Compound; Space group; System; Theory; Remark; Defect formation energy [eV]
Hg₂SO₄; #13; neutral mercury vacancy, 28-site supercell, all Δμ = 0 relative to the elemental phases; r2SCAN+D4; doubtful: it includes the strain energy of another functional's geometry; 2.37
TeSe₅; #1; neutral hydrogen in an interstitial position, 36-atom host supercell, Te-rich regime; MACE-MPA-0+D3(BJ) (machine-learned potential); doubtful: it relaxed to a cell whose proportions differ from the given one's by over 8%; 0.09
Si₃CGe₂; #156; neutral copper in an interstitial position, 36-site supercell, all Δμ = 0 relative to the elemental phases; r2SCAN; doubtful: it includes the strain energy of another functional's geometry; -0.57
Si₂GeO₆; #5; neutral germanium antisite on the silicon site, 36-site supercell, all Δμ = 0 relative to the elemental phases; MACE-MPA-0 (machine-learned potential); -; 3.59
Al₃GaAs₃Sb; #160; neutral arsenic antisite on the aluminum site, 32-site supercell, all Δμ = 0 relative to the elemental phases; PET-MAD-S 1.6 (machine-learned potential); -; 2.15
Na₂SeO₃; #150; neutral selenium vacancy, 36-site supercell, all Δμ = 0 relative to the elemental phases; vdW-DF-C09; doubtful: it includes the strain energy of another functional's geometry; 6.50
Al₂GaInSe₆; #146; neutral indium self-interstitial, 30-site supercell, all Δμ = 0 relative to the elemental phases; PBE+D3(BJ); doubtful: it includes the strain energy of another functional's geometry; 1.30
In5AlAs6; Cm; neutral As-on-In antisite (site 1 of 5), 36-atom cell, from the pure elements; optB88-vdW; doubtful: it includes the strain energy of another functional's geometry; 1.56
A15 V₃Si; #223; neutral silicon antisite on the vanadium site, 32-atom host supercell, Si-rich regime; PET-MAD-S 1.6 (machine-learned potential); -; -0.32
Ga₂InScO₆; #146; neutral gallium vacancy (site 2 of 2), 40-site supercell, all Δμ = 0 relative to the elemental phases; PBEsol; -; 9.13
cubic Li₂S; -; neutral sulfur vacancy, 48-atom host supercell, S-rich regime; SevenNet-0 (machine-learned potential); -; 3.71
TiCrN2; P4/mmm; neutral N vacancy (next to 2 Cr and 4 Ti), 32-atom cell, from the pure elements; rSCAN; doubtful: it includes the strain energy of another functional's geometry; 2.61
Os₄Al₁₃; #2; neutral osmium antisite on the aluminum site (site 5 of 7), 34-atom host supercell, Os-rich regime; r2SCAN; -; 0.73
Nb₂HfCN₂; #164; neutral niobium antisite on the hafnium site, 24-site supercell, all Δμ = 0 relative to the elemental phases; PBEsol; -; 1.51
antifluorite Na₂S; #225; neutral sulfur vacancy, 48-atom host supercell, S-rich regime; PBE; doubtful: it includes the strain energy of another functional's geometry; 4.10
Sn₃CGe₂; #156; neutral tin vacancy (next to 1 C), 24-site supercell, all Δμ = 0 relative to the elemental phases; LDA; doubtful: it includes the strain energy of another functional's geometry; 2.09
V₂TiHfO₈; #35; neutral vanadium vacancy (site 1 of 2), 24-site supercell, all Δμ = 0 relative to the elemental phases; r2SCAN; doubtful: it includes the strain energy of another functional's geometry; 8.33
GaTe; -; neutral Ga vacancy (site 3 of 3) in a sheet, 36-atom cell, Te-rich; PBEsol; -; 2.05
MgHgS2; P-4m2; neutral S vacancy, 32-atom cell, from the pure elements; PET-MAD-S 1.6 (machine-learned potential); -; 2.35
NbScB₂; #31; neutral scandium vacancy, 32-site supercell, all Δμ = 0 relative to the elemental phases; r2SCAN; -; 3.96
Al₂Mg; #65; neutral boron in an interstitial position, 36-atom host supercell, Mg-rich regime; r2SCAN+rVV10; doubtful: it includes the strain energy of another functional's geometry; 0.91
CuSr₂O₃; #71; neutral strontium vacancy, 30-site supercell, all Δμ = 0 relative to the elemental phases; MACE-MPA-0 (machine-learned potential); -; 5.57
Ge2SiN4; Cc; neutral Ge-on-Si antisite, 28-atom cell, from the pure elements; PBEsol; -; 2.32
zinc-blende GaN; F-43m; neutral N vacancy, 32-atom cell, Ga-rich; PBEsol; doubtful; 2.73
GeSb2Se4; R3m; neutral Se vacancy (next to 3 Ge), 28-atom cell, from the pure elements; rev-vdW-DF2; -; 2.00
alpha-SnO; #129; neutral oxygen vacancy, 32-atom host supercell, O-rich regime; PBEsol; doubtful: it includes the strain energy of another functional's geometry; 3.80
rock-salt ScAs; Fm-3m; neutral Cu interstitial, 32-atom cell, Sc-rich; vdW-DF-C09; doubtful: it includes the strain energy of another functional's geometry; 0.94
zinc-blende AlAs; -; neutral lithium in an interstitial position, 32-atom host supercell, As-rich regime; PET-OMat-S (machine-learned potential); -; -0.26
Al₃In₃PAs₅; #25; neutral arsenic vacancy (site 5 of 5), 24-site supercell, all Δμ = 0 relative to the elemental phases; PBE; -; 3.60
Ti₂CN; #166; neutral titanium vacancy, 28-site supercell, all Δμ = 0 relative to the elemental phases; SevenNet-0 (machine-learned potential); -; 5.28
cotunnite-type CaF₂; -; neutral calcium vacancy, 24-atom host supercell, F-rich regime; PW91; doubtful: it includes the strain energy of another functional's geometry; 1.01
WGe₂; #139; neutral tungsten vacancy, 27-atom host supercell, W-rich regime; PBE; -; 1.22